Simulation summary

InGaZnO₄ in the amorphous state, In atom (bonded to 5 O; 3.69 Å from the defect) at an O vacancy holding one H (charge -1; as H on metal; the missing O was bonded to 1 In, 1 Ga and 1 Zn; nearest metals Ga at 1.4 Å, In at 1.7 Å, Zn at 2.2 Å, Zn at 3.3 Å and In at 3.5 Å) by HSE06 on r2SCAN geometries (remark: such values missed their lab check, which had only other elements; a learned potential made the glass; metals trap two of the electrons, and in HSE06 such forms are almost never as stable as charge +1) => nuclear quadrupole interaction constant C_Q(¹¹⁵In) 284 MHz